Computed values

[r²SCAN on r²SCAN+rVV10 geometries] t-Hf0.5Zr0.5O2 (001) slab in vacuum (P42/nmc, 6 cation layers), Miller indices referred to a 3.6 × 3.6 × 5.2 Å cell, alternating Hf and Zr planes, under -1.5% biaxial strain, clean surfaces (remark: not checked against measurements): surface formation energy (mean of both faces, relative to the equally strained crystal) = 1.39 J/m², total energy minus that of the strain-free bulk P21/c structure = 510.2 meV per cation, energy of the bulk counterpart under the same strain above the strain-free bulk P21/c phase = 150.2 meV per cation, absolute vacuum-level difference between the two surfaces = 0.00 eV
[one-shot HSE06 on r²SCAN+rVV10 orbitals and geometries] a free-standing (110) film of 10 cation layers cut from rock salt (Fm-3m) MgO, 2×2 cell, with 2 × (O replaced by NH) on each face per 50 Å² cell (remark: not checked against measurements): surface formation energy (mean of both faces, relative to the crystal and free NH3 and H2O at 0 K) = 3.21 J/m², energy relative to the bulk rock salt (Fm-3m) phase and free NH3 and H2O at 0 K = 497.3 meV per cation, reaction energy ΔE per replacement of O with NH on the pristine film, consuming NH3 and releasing H2O (negative if favourable) = 1.243 eV
[r²SCAN+rVV10 on rescaled PBEsol geometries] cobalt disilicide (CoSi2), (1 5 3) facet, fluorite-type, no reconstruction, stepped surface with (111) terraces ending in a full Si-Co-Si layer, edge termination ranked third in stability by PBEsol at the midpoint of the chemical potential range, minimum coordination number 4 (on Co), Si-deficient by 1 atom per period with respect to the crystal and its terraces (remark: not checked against measurements): surface formation energy (chemical potentials midway between the pure elements' limits) = 2.60 J/m²
[HSE06 on r²SCAN+rVV10 geometries] substrate-free HfO2 film 8 cation layers thick, cut parallel to the (011) plane of the non-polar Pbcn crystal, indexing cell: 4.9 × 5.7 × 5.2 Å, adsorbates: none (remark: not checked against measurements): surface formation energy (mean of both faces) = 1.71 J/m², excess energy over the monoclinic bulk crystal (space group P21/c) = 569.8 meV per cation, energy of the parent bulk crystal relative to the bulk monoclinic (P21/c) phase = 65.5 meV per cation, absolute vacuum-level difference between the two surfaces = 0.01 eV
[rev-vdW-DF2] dinickel silicide (Ni2Si) (Pnma), (1 0 2) facet, outer planes as cut: Ni/Ni2/Ni/Ni at depths of 0.0/0.5/0.7/0.8 Å, axes: 5.0 × 3.7 × 7.0 Å (remark: not checked against measurements): surface formation energy (at mid-range chemical potentials) = 2.76 J/m², surface formation energy (Si-poor limit) = 2.54 J/m², surface formation energy (Si-rich limit) = 2.99 J/m²
[PBEsol on r²SCAN+rVV10 geometries] free-standing (100) slab of polar orthorhombic (Pca21) ZrO2 with 6 cation layers, c-axis polarization, substitution of 2 Cl for one O on both sides of the slab (1 per side, cell area 26 Å²) (remark: not checked against measurements): surface formation energy (mean of both faces, relative to the crystal and free HCl and H2O at 0 K) = 0.88 J/m², excess energy over the bulk monoclinic (P21/c) polymorph and free HCl and H2O molecules at 0 K = 288.6 meV per cation, energy of the parent bulk crystal relative to the bulk monoclinic (P21/c) phase = 52.3 meV per cation, surface reaction energy for HCl on the bare film, per O swapped for 2 Cl with H2O eliminated (negative if downhill) = -0.922 eV, absolute vacuum-level difference between the two surfaces = 0.00 eV
[HSE06 on r²SCAN+rVV10 geometries] self-supporting (101)-cut sheet of tetragonal anatase (I41/amd) TiO2 made up of 3 layers of cations, before adsorption (remark: not checked against measurements): surface formation energy (mean of both faces) = 0.57 J/m², absolute vacuum-level difference between the two surfaces = 0.00 eV
[r²SCAN on r²SCAN+rVV10 geometries] unsupported monoclinic θ-Al2O3(001) film (C2/m, 6 cation layers), indexed on a 11.8 × 2.9 × 5.6 Å cell, 2×1 cell, with 1 × (O replaced by 2 Cl) on each face per 34 Å² cell (remark: not checked against measurements): surface formation energy (mean of both faces, relative to the crystal and free HCl and H2O at 0 K) = 1.18 J/m², energy relative to the bulk α (corundum, R-3c) phase and free HCl and H2O at 0 K = 264.2 meV per cation, energy of the crystal that it was cut from relative to the bulk α (corundum, R-3c) phase = 54.6 meV per cation, surface reaction energy for HCl on the bare film, per O swapped for 2 Cl with H2O eliminated (negative if downhill) = -2.828 eV, absolute vacuum-level difference between the two surfaces = 0.00 eV
[DFT (PBEsol)] NiAl (Pm-3m), Al-ended (100) surface, unreconstructed (remark: not checked against measurements): surface formation energy (chemical potentials midway between the pure elements' limits) = 2.18 J/m²
[RPBE//rev-vdW-DF2] cobalt monosilicide (CoSi) (P2_13), (2 0 1) facet, outer planes as cut: Co/Co/Co/Co at depths of 0.0/0.2/0.6/0.7 Å (remark: not checked against measurements): surface formation energy (at mid-range chemical potentials) = 2.73 J/m²
[r²SCAN on r²SCAN+rVV10 geometries] a free-standing (10-10) film of 6 cation layers cut from wurtzite (P63mc) GaN, 2×1 cell, with 5 H2O taken up on each face per 33 Å² cell (remark: the same calculation in r2SCAN+rVV10 missed its lab check): surface formation energy (mean of both faces, relative to the crystal and free H2O at 0 K) = -1.52 J/m², adsorption energy per H2O relative to the bare film (negative if favorable) = -1.402 eV
[LDA on rescaled PBEsol geometries] nickel disilicide (NiSi2), (1 1 3) facet, fluorite-type, no reconstruction, stepped surface with (111) terraces ending in a full Si-Ni-Si layer, edge termination ranked third in stability by PBEsol at the midpoint of the chemical potential range, minimum coordination number 4 (on Ni), Si-deficient by 1 atom per period with respect to the crystal and its terraces (remark: not checked against measurements): surface formation energy (chemical potentials midway between the pure elements' limits) = 1.87 J/m²
[RPBE//rev-vdW-DF2] IrSi (Pnma), (100) surface, outer planes as cut: Si/Ir2/Si/Si at depths of 0.0/1.0/2.0/2.8 Å, axes: 5.6 × 3.3 × 6.3 Å (remark: not checked against measurements): surface formation energy = 2.28 J/m²
[rev-vdW-DF2] Al3Ni2(01-11) surface (P-3m1), outer planes as cut: Ni/Al/Al/Ni at depths of 0.0/0.4/1.4/1.8 Å, axes: 4.0 × 4.0 × 4.9 Å (remark: not checked against measurements): surface formation energy (at mid-range chemical potentials) = 2.54 J/m², surface formation energy (Al-poor limit) = 2.47 J/m², surface formation energy (Al-rich limit) = 2.61 J/m²
[optB88-vdW//rev-vdW-DF2] zirconium trialuminide (ZrAl3) (I4/mmm), (1 0 1) facet, outer planes as cut: Zr/Al/Al/Al at depths of 0.0/0.5/1.0/1.5 Å, axes: 4.0 × 4.0 × 17.3 Å (remark: not checked against measurements): surface formation energy (at mid-range chemical potentials) = 2.06 J/m²
[LDA on r²SCAN+rVV10 geometries] free-standing (110)-cut membrane of rutile-structured SnO2 (P42/mnm) comprising 4 cationic layers, biaxially strained by +2%, no adsorbates (remark: not checked against measurements): surface formation energy (mean of both faces, relative to the equally strained crystal) = 1.33 J/m², energy relative to the bulk rutile (P42/mnm) phase without strain = 528.3 meV per cation, energy of the equally strained crystal that it was cut from relative to the bulk rutile (P42/mnm) phase without strain = 63.1 meV per cation, absolute vacuum-level difference between the two surfaces = 0.00 eV
[PBEsol on r²SCAN+rVV10 geometries] free-standing (01-11) film of 2 cation layers cut from hexagonal (P-3m1) La2O3, indexing cell: 3.9 × 3.9 × 6.1 Å, adsorbates: none (remark: not checked against measurements): surface formation energy (mean of both faces) = 0.69 J/m², energy relative to the bulk hexagonal (P-3m1) phase = 589.2 meV per cation, absolute vacuum-level difference between the two surfaces = 0.00 eV
[RPBE//rev-vdW-DF2] nickel monosilicide (NiSi) (Pnma), (0 1 1) facet, outer planes as cut: Si2/Si2/Ni2/Ni2 at depths of 0.0/1.0/1.7/2.1 Å, axes: 5.2 × 3.4 × 5.6 Å (remark: not checked against measurements; the surface reconstructs far from this termination): surface formation energy (at mid-range chemical potentials) = 1.50 J/m²
[optB88-vdW//rev-vdW-DF2] palladium silicide (Pd2Si) (P-62m), (0001) facet, outer planes as cut: Pd3Si/Pd3Si2/Pd3Si/Pd3Si2 at depths of 0.0/1.7/3.5/5.2 Å (remark: not checked against measurements): surface formation energy (at mid-range chemical potentials) = 1.70 J/m²